Calculated properties

According to PBEsol on r²SCAN+rVV10 geometries, a t-Hf₀.₅Zr₀.₅O₂ (112) slab in vacuum (P42/nmc, 8 cation layers) (indexed on a 3.6 × 3.6 × 5.2 Å cell, Hf and Zr in alternate planes, with 3 × (O added as a peroxide) on each face per 37 Å² cell) (remark: not checked against measurements) has a bulk energy difference ΔE, parent phase minus monoclinic (P21/c) phase of 106.6 meV per cation.
According to RPBE//rev-vdW-DF2, NH₂ on C₆H₆/Mo(110) at a precoverage of 1.1 C₆H₆/nm² (1.75 nm² cell) (remark: the same calculation in rev-vdW-DF2 missed its lab check on clean surfaces) has a formation energy relative to NH₃(g) and H₂(g) of -0.66 eV.
According to r²SCAN+rVV10, an isolated slab with 8 metal-atom layers built from bulk ferroelectric Pca21 ZrO₂ in the (111) orientation (polar axis c, with 4 H2O taken up on each face per 46 Å² cell) (remark: not checked against measurements) has a polar displacement at the film center normalized to the bulk value (along the bulk polar direction) of 71 %, a size of the in-plane polar shift between the cation and anion sublattices in the middle of the film of 0.211 angstrom and a polar displacement of cations relative to anions at the film center, toward the positive surface of 0.059 angstrom.
At the HSE level, Os on Mo's site in free-standing monolayer 2H-MoS2 (remark: such sites, shapes and spins missed their lab check) shows an overall spin moment when the charge is 0 of 0.0 μB, a nearest-neighbour Os–S distance in charge state 0 of 2.31 angstrom, a Bader charge of the Os atom in charge state 0 of 0.62 e, an overall spin moment when the charge is -1 of 1 μB, a nearest-neighbour Os–S distance in charge state -1 of 2.31 angstrom and a Bader charge of the Os atom in charge state -1 of 0.64 e.
At the rev-vdW-DF2 level, an ordered monolayer of the phosphonic acid C2H7O3P (R-PO(OH)2 → RPO3H* + ½ H2, R = ethyl) on bare (111)-oriented copper surface (4.55 molecules per nm², 1 per cell) (remark: not checked against measurements) shows a reaction energy per molecule relative to the uncoated surface and gas-phase molecules (negative = favorable) of -1.46 eV, a reaction energy per unit area relative to the uncoated surface and gas-phase molecules (negative = favorable) of -6.7 eV/nm² and a φ (uncoated substrate) of 5.06 eV.
According to rev-vdW-DF2, CpH adsorbed on bare Rh(111) (coverage 1.01 per nm², intact) has a length of the shortest adsorbate-to-surface C-Rh bond of 2.12 angstrom.
At the RPBE//rev-vdW-DF2 level, the reaction SiH2F* → SiHF* + H* on Si/Ti-terminated Ti5Si3(0001) (remark: not checked against measurements; the program warned about an electronic state; its magnetic state may differ from rev-vdW-DF2's) shows a reaction energy relative to isolated adsorbed species, without coadsorbate interactions of -0.50 eV.
At the r²SCAN with HSE06 band edges level, Ce on Ge's site in zinc-blende GeSi [F-43m] (remark: a charge may not be stable; not converged with the cell's size; not checked against measurements) shows a zero-phonon line energy E_ZPL for capture of an electron by the defect with charge 0 of 0.65 eV.
At the HSE level, interstitial As in Al7 N8 Sc1 [Cm] (an ordered alloy) (remark: a lower state may be missing; the guest may have taken a host atom's site; the host's gap may be too narrow; this method missed its lab check) shows a (−3/−1) transition level above the valence band of 4.73 eV and a (−3/−1) transition level below the conduction band of 0.65 eV.
According to HSE, Al on Si's site next to interstitial O in diamond cubic Si [Fd-3m] (in its lowest form at each charge) has a relaxation volume in charge state +1 with the Fermi level at the valence band maximum of 8.6 Å3, a charge-state +1 relaxation volume, Fermi level pinned to the conduction band edge of 5.8 Å3, a biaxial strain coefficient of the defect formation energy ((001) plane, tensile positive), lowest value over all orientations, charge state +1, Fermi energy at the valence-band edge of -140 meV/%, a max. slope of formation energy vs. (001) biaxial tensile strain across orientational variants of the defect, q = +1, E_F = VBM of 81 meV/%, a rate of change of the formation energy with uniaxial-stress tensile strain along [110], q = +1, Fermi energy at the valence band edge, lowest value over orientations of -71 meV/% and a maximum strain derivative of the defect formation energy over orientations, uniaxial tension along [110], charge state +1, Fermi level at the VBM of 147 meV/%.
According to GGA-PBEsol, C interstitial at the asymmetric 64° (8 9̄ 1 12)/(3 2 5̄ 1̄8) grain boundary in hcp Ru (site ranked 2 of 106 from the most stable by a learned potential, 0.8 solute atoms per nm²) (remark: not checked against measurements) has an energy of segregation from the most favorable bulk Ru site (negative for exothermic segregation) of -1.57 eV.
At the r²SCAN+rVV10 level, MoCl5 adsorbed on Al₂O₃ (amorphous, bare surface) (1.11 nm² cell) (remark: one patch of a glass that a learned potential made; the adsorbed molecule has a nearly broken bond) shows a change in the cell's dipole moment on adsorption (positive if its positive end points outward) of -0.05 e Å, a ΔZPE for adsorption of 0.03 eV and a harmonic ΔS of adsorption at 250 °C and 1 bar of -193 J/(mol K).
According to B2GP-PLYP-D3(BJ)//ωB97X-D3(BJ), gaseous Pt(CO)2(CNMe) (name: dicarbonyl(methyl isocyanide)platinum) (remark: not checked against measurements) has an ionization energy without geometry relaxation of 8.41 eV, an adiabatic ionization energy of 7.58 eV, a vertical electron affinity (VEA) of 0.39 eV, an EA (adiabatic) of 0.81 eV and a vertical detachment energy of the anion of 1.31 eV.
At the HSE06 on r²SCAN geometries level, a Zn atom (with a share of the trapped electrons; neighbours O at 1.92, 1.97 and 2.01 Å; nearest metal In at 2.70 Å; 4.62 Å from the defect) at interstitial H (charge -1; as a hydroxyl; nearest metals In at 2.5 Å, In at 2.7 Å, Ga at 2.9 Å, In at 3.0 Å and Ga at 3.0 Å) in InGaZnO₄ (amorphous, low density, 5.53 g/cm³) (remark: such values missed their lab check; a learned potential made the glass; it may ionize in a larger cell; metals trap two of the electrons, and in HSE06 such forms are almost never as stable as charge +1) shows an electric quadrupole interaction constant C_Q(⁶⁷Zn) of 18.4 MHz and an asymmetry η_Q of the quadrupole coupling tensor of 0.46.
At the r²SCAN level, the recoil ejection of N from the surface of rearranged form of bare β-Si3N4(0001) (kick 25° from the outward normal at a random open azimuth to the N atom, which has 2 N-Si bonds to the surface and is outermost, 1.50 nm² cell at 0 K) (remark: not checked against measurements) shows a frozen-geometry removal energy E_rem of neutral N of 7.46 eV.
According to r²SCAN + Boltzmann transport with a constant mean free path, Ti₂CS MAX phase (r2SCAN structure) (remark: this method missed its lab check) has a 295 K ordinary Hall coeff. (low field, B along a, − for electrons, + for holes) of -20.4 ×10⁻¹⁰ m³/C, an ordinary weak-field Hall coefficient at 295 K with the field along the c axis (negative for electron-like carriers) of -7.78 ×10⁻¹⁰ m³/C and an ordinary ⟨R_H⟩ (295 K, B → 0, orientation average) of -16.2 ×10⁻¹⁰ m³/C.
At the rev-vdW-DF2 level, Si-terminated TaSi₂(101̄2) with one Si atom in the surface plane replaced by W (remark: this method missed its lab check on pure metals) shows a formation energy of substitutional W on the Si site (referenced to the elemental solids) of 3.04 eV and a segregation energy E_seg with respect to the same type of site at a depth of 4.2 Å (negative if this site is favoured) of 0.71 eV.
According to ωB97M-V//r²SCAN+rVV10, ZrCl4 adsorbed on fluorinated bixbyite In2O3(111), with 3.4 bridging F per nm² (coverage 0.56 per nm², intact) (remark: not checked against measurements; a bond of the surface opens) has an E_ad (negative values indicate attraction to the surface) of -2.87 eV.
At the GGA-PBEsol level, GaN in the flat-layer P6_3/mmc-type hexagonal structure (planarity imposed), 33.3% of cation sites occupied by La (clamped to the wurtzite phase's (0001) plane at +1% biaxial strain, one quasi-random Ga32La16N48 cell) (remark: not checked against measurements) shows a unit-cell dimension a of 3.465 angstrom and a lattice parameter c of 5.798 angstrom.
According to r²SCAN+rVV10, the short-circuited NbN(111)/Pca2_1-Hf₀.₅Zr₀.₅O₂(001)/NbN(111) heterostructure with each electrode terminated by its N plane (8 cation planes thick, ordered alloy, rock-salt NbN strained to fit the film, abrupt single-domain model, polarization counted from cubic fluorite, at the interface that the polarization points toward) (remark: not checked against measurements; an electrode reconstructed; the film reconstructed here) has a surface density of contacts between the film's O and the electrode's Nb of 2.5 per nm², a minimum d(O–Nb) across the interface (film O, electrode Nb) of 2.14 angstrom, an average O(film)–Nb(electrode) contact distance of 2.15 angstrom, a surface density of contacts between the film's Hf and the electrode's N of 7.6 per nm², a minimum d(Hf–N) across the interface (film Hf, electrode N) of 2.21 angstrom and an average Hf(film)–N(electrode) contact distance of 2.56 angstrom.
According to r²SCAN+rVV10, an MFM capacitor at V = 0 (film: Pca21 Hf₀.₅Zr₀.₅O₂ (001), both electrodes: W (110)) (8 cation planes thick, ordered alloy, bcc W strained to fit the film, abrupt single-domain model, polarization counted from cubic fluorite, with 1/2 O removed for each outermost cation at its top interface, at the bottom electrode) (remark: this method missed its lab check; includes any change in the interface's bonding) has a Δφ_Bn on switching P from pointing toward the electrode to pointing away from it of -0.39 eV, a thick-film-scaled change in the interfacial barrier E_C − E_F on ferroelectric switching (P away from minus toward the electrode) of -0.39 eV and a screening length λ_eff of -0.032 angstrom.
At the r²SCAN+rVV10 level, the band of the torsion of OH bonded to Ga (the 2nd highest in wavenumber of 4 such; 2 modes per cell) on GaN(0001) slab with its topmost Ga atoms present as 75% Ga–OH and 25% Ga–H₂O (1.0 nm² cell) (remark: the slab has an unscreened polarization field) shows a lowest harmonic frequency in the band of 521 cm⁻¹ and a maximum harmonic wavenumber among the band's modes of 528 cm⁻¹.
At the ωB97M-V//ωB97X-D3(BJ) level, FeH₂(CO)⁻(g) → FeH₂⁻(g) + CO(g) (remark: not checked against measurements) shows a fragmentation energy at 0 K of 0.90 eV.
According to scalar-relativistic CCSD(T), the vanadium–bromine neutral-atom pair in isolation (lowest electronic state found, spin-unrestricted) (remark: unlike r2SCAN's) has a number of excess majority-spin electrons at a distance of 1 Å of 0.00, a number of excess majority-spin electrons at a distance of 1.2 Å of 2, a number of excess majority-spin electrons at a distance of 1.3 Å of 2, a number of excess majority-spin electrons at a distance of 1.4 Å of 2 and a number of excess majority-spin electrons at a distance of 1.5 Å of 2.